monoclinic TaV4 intermetallic (C2/m), (110)-oriented surface, t_film = 4.1 Å by PBE -> specific surface energy 2.59 J m-2